Simulation summary

r2SCAN gives molybdenum substituted for silicon at the (114)[1-10] symmetrical tilt grain boundary in C11b-structured MoSi2 (substituting for Si 1.6 Å from the boundary plane, one antisite atom per 0.81 nm²) (remark: not checked against measurements) a solute segregation energy, referenced to a substitutional site in bulk MoSi2 (negative values favour segregation) of -1.61 eV.

LDA on r2SCAN+rVV10 geometries predicts that a short-circuited SrMoO3/PbTiO3/SrMoO3 (001) capacitor with a tetragonal P4mm film and SrO-terminated electrodes (17 cation planes thick, ending in TiO2, cubic perovskite SrMoO3 strained to fit the film, abrupt single-domain model) (remark: the same calculation in r2SCAN+rVV10 missed its lab check; sensitive to the k-mesh; carriers spilled into the film in r2SCAN+rVV10, so barriers and fields reflect a pinned band edge, not the interface; includes any change in the interface's bonding) has a Δφ_Bn on switching P from pointing toward the electrode to pointing away from it of 0.95 eV.

optB86b-vdW predicts that a 4-layer stack of MoSi2N4 in AbBcBbA BcCaCcB AbBcBbA BcCaCcB stacking (sites lettered from the bottom, anions in capitals) (remark: not checked against measurements) has a separation of the closest atomic planes of layers 1 and 2 (numbered bottom to top) of 2.985 Å, a separation of the closest atomic planes of layers 2 and 3 (numbered bottom to top) of 2.983 Å and a separation of the closest atomic planes of layers 3 and 4 (numbered bottom to top) of 2.985 Å.

r2SCAN predicts that an O atom (bonded to 2 In and 1 Ga; 2.50 Å from the defect) at an O vacancy (charge +2; the missing O was bonded to 2 In, 1 Ga and 1 Zn; nearest metals In at 2.1 Å, In at 2.3 Å, Ga at 2.4 Å, Zn at 2.9 Å and Ga at 3.3 Å) in amorphous In-Ga-Zn oxide (In:Ga:Zn = 3:1:2) (remark: such values missed their lab check; a learned potential made the glass; includes a lasting rearrangement of the glass) has a ¹⁷O C_Q of 5.11 MHz and an electric field gradient asymmetry parameter of 0.43.

HSE06 predicts that orthorhombic Ga2NiCa [Cmcm, no. 63] (r2SCAN structure, axes a < c < b) has a (ρ₀λ)_a, constant mean free path of 12.2 ×10⁻¹⁶ Ω m², a ρλ along the b axis at constant λ of 18.3 ×10⁻¹⁶ Ω m², a (ρ₀λ)_c, constant mean free path of 10.1 ×10⁻¹⁶ Ω m² and a ρλ product (constant mean free path, from the direction-averaged conductivity) of 12.7 ×10⁻¹⁶ Ω m².

HSE06-D3(BJ)//r2SCAN+rVV10 gives the reaction AlCl2* + F* + HCl(g) → AlCl3* + HF(g) at a top Al atom (originally bonded to 3 N and 3 F) on AlN(0001), with three F for every four top Al atoms (1.33 nm² cell) (remark: not checked against measurements; the polar slab has an unscreened field) a ligand uptake energy (negative = exothermic) of -0.17 eV.

CCSD(T)//ωB97X-D3(BJ) predicts that gaseous FeH2(CO) (name: carbonyldihydridoiron) (remark: not checked against measurements; a ground state's spin is unsure; spin-contaminated; not a one-electron transition, so may not be a spectrum's first strong band) has an EA_vert of 0.99 eV.

r2SCAN gives B substitution for Si at the (111) TB in MnP-type NiSi (substituting for Si 1.6 Å from the boundary plane, one solute atom per 1.14 nm²) (remark: not checked against measurements) a solute segregation energy, referenced to a substitutional site in bulk NiSi (negative values favour segregation) of 0.21 eV.

PBEsol on rescaled r2SCAN geometries gives a free-standing 1.16 nm thick (100) film of Ir [Fm-3m] (6 atomic layers, with 6.7 Cl atoms/nm² adsorbed in an ordered layer on the top face, 300 K, current along [011]) (remark: not checked against measurements) a ballistic-limit G/W (chemical potential shift Δμ = -0.2 eV) of 20.1 G₀/nm, a ballistic-limit G/W (chemical potential shift Δμ = -0.1 eV) of 18.4 G₀/nm, a ballistic-limit G/W (chemical potential shift Δμ = +0.1 eV) of 17.8 G₀/nm and a ballistic-limit G/W (chemical potential shift Δμ = +0.2 eV) of 17.8 G₀/nm.

PBEsol ΔSCF on r2SCAN+rVV10 geometries gives a surface Si atom (bonded to 3 Si, and to O of the adsorbate; 0.3 Å below the adsorbate-free surface's top heavy atom) beside intact adsorbed Co(CO)3(NO) on bare Si(100), with buckled dimers (p(2×2)) (coverage 0.85 per nm²) (remark: its lab check passed, but had no case like this) an E_B(Si 2p3/2) (adsorbate-free surface E_vac = 0, calibrated to one experimental line) of 104.99 eV and a silicon 2p3/2 core-electron binding energy shift (ΔCEBE) from the same level in the substrate of 0.65 eV.

LAK on r2SCAN geometries predicts that an H atom (neighbours Ga at 1.68 Å (which has 4 O), Ga at 1.71 Å (3 O); nearest O at 2.50 and 2.69 Å) at an O vacancy holding one H (charge -1; as H on metal; the missing O was bonded to 3 Ga; nearest metals Ga at 1.8 Å, Ga at 1.9 Å, Ga at 2.2 Å, Ga at 3.3 Å and Ga at 3.9 Å) in amorphous ternary oxide containing indium and gallium in a mole ratio of 1 to 5 (remark: such values missed their lab check, which had only other elements; a learned potential made the glass; metals trap two of the electrons, and in HSE06 such forms are almost never as stable as charge +1) has an electric quadrupole coupling constant C_Q of the ²H nucleus of 0.078 MHz and an electric field gradient asymmetry parameter of 0.37.

r2SCAN gives an Li atom dissolved interstitially in amorphous W2N (relaxed from the largest voids, mean over sites) (remark: this method missed its lab check; a learned potential made the glass; the glass settled further at some sites; some hops don't start from their lowest state; a lower path may be missing; single hops understate the barrier to diffusion) a minimum migration energy for one hop of 1.38 eV and a transition-state solution energy for the easiest hop, relative to bulk lithium of 0.38 eV.

r2SCAN predicts that an In atom (neighbours O at 2.06, 2.08, 2.12, 2.21, 2.34 and 2.44 Å; nearest metal Ga at 3.06 Å; 2.89 Å from the defect) at interstitial H (charge 0; as H on metal; nearest metals Zn at 1.8 Å, In at 2.4 Å, Zn at 2.5 Å, In at 2.9 Å and Ga at 3.2 Å) in low-density amorphous InGaZnO4 (5.53 g/cm³) (remark: a learned potential made the glass; this form is never the stable one in HSE06) has a site-projected s spin magnetisation (PAW sphere) of -0.001 electrons, a p-electron spin moment of the atom within its PAW sphere of -0.001 electrons and a local d spin magnetization in the PAW sphere of 0.000 electrons.

r2SCAN+rVV10 gives NbCl5 on the bare ruthenium (0001) surface (coverage 0.99 per nm², intact) (remark: this method missed its lab check) an E_ad (negative values indicate attraction to the surface) of -4.63 eV.

scalar-relativistic MP2 gives the vanadium–cesium neutral-atom pair in isolation (lowest electronic state found, relative to the separate atoms) (remark: not checked against measurements) an interatomic potential energy U(r) at r = 0.9 Å of 268.7 eV, an interatomic potential energy U(r) at r = 1 Å of 177.7 eV, an interatomic potential energy U(r) at r = 1.1 Å of 116.5 eV, an interatomic potential energy U(r) at r = 1.2 Å of 78.59 eV, an interatomic potential energy U(r) at r = 1.3 Å of 52.87 eV and an interatomic potential energy U(r) at r = 1.4 Å of 35.19 eV.

PBE0-D3(BJ)//ωB97X-D3(BJ) gives the gas-phase ion-pair dissociation e⁻ + NHBr2 → NBr2⁺ + H⁻ + e⁻ (remark: not checked against measurements) a thermochemical threshold at 0 K of 12.35 eV.

r2SCAN+rVV10//rev-vdW-DF2 predicts that HCO* → CH* + O* on the Si-terminated tetragonal WSi2(112) surface (remark: not checked against measurements; the surface itself rearranges) has a reaction energy with each species adsorbed separately of -1.63 eV.

PBEsol predicts that Al_3/ML-WS2 (ML = monolayer) (lowest form found, unreacted with the surface) (remark: the same calculation in r2SCAN+rVV10 missed its lab check) has a cluster binding energy per atom vs. separated adatoms on the surface (positive = bound) of 0.56 eV, an E_(N−1) + E_1 − E_N (adsorbed clusters and isolated adatom) of 1.15 eV, an energy per atom relative to the bulk metal of 1.93 eV and an E_b = (E_slab + n E_atom − E_cluster/slab)/n of 1.88 eV.

B2GP-PLYP-D3(BJ)//ωB97X-D3(BJ) gives the gas-phase dissociative electron attachment e⁻ + Te(iPr)F → Te(iPr) + F⁻ (remark: not checked against measurements; a structure keeps a stray imaginary mode) a thermochemical threshold at 0 K of 0.17 eV.

ωB97X-D3(BJ) gives gaseous CHI⁺ (doublet, cation of: iodomethylene) a r(C-H) of 1.093 Å, a r(C-I) of 1.881 Å and a H-C-I bond angle of 136 °.

r2SCAN + SOC gives orthorhombic IrTa [Pmma, no. 51] (r2SCAN structure, axes b < c < a) a mean Fermi velocity v_F of 4.92 ×10⁵ m/s.

a collision-limit estimate on ωB97M(2)//PBE0-D3(BJ) predicts that the gas-phase reaction Pd(thd)2 → Pd(thd) + thd (thd: 2,2,6,6-tetramethyl-3,5-heptanedionato) (remark: not checked against measurements) has an upper-limit estimate of log10(k_∞ / s⁻¹) at T = 200 °C of -18.5, an upper-limit estimate of log10(k_∞ / s⁻¹) at T = 300 °C of -11.2 and an upper-limit estimate of log10(k_∞ / s⁻¹) at T = 400 °C of -6.0.

HISS gives an O vacancy with added H near the interface of Al2O3 on Si(001) (0.2 Å into the amorphous Al2O3 from interface 1, the upper (001) face of Si against Al2O3) (remark: one site in one model; shallow levels aren't counted; its depth differs with its charge) a stable charge state at the Si VBM of 1 e and a q at E_F = E_CBM of Si of -1 e.

rev-vdW-DF2//r2SCAN+rVV10 predicts that a full inhibitor layer of acetylacetone (enol) (bound by Hacac → C5H7O2* + ½ H2) on bare (110) face of molybdenum (1.54 nm² cell, 3.3 molecules per nm²) (remark: r2SCAN+rVV10 missed its lab check on layers' densities and losses; this form may be reached only by further steps) has an average ΔE of reaction per molecule of -2.48 eV and a reaction energy for reinstating the most weakly bound molecule in the layer of -1.25 eV.